## WMnB₄ (P2₁/m)
r2SCAN-L results
remark: doubtful: it includes the strain energy of another functional's geometry
ΔE_mix vs. R3̄m MnB₂ and R3̄m WB₂: 31.73 meV per atom

## MnW3B8 (Pm)
LDA results
remark: doubtful: it includes the strain energy of another functional's geometry
ΔE_mix vs. R3̄m MnB₂ and R3̄m WB₂: 49.17 meV per atom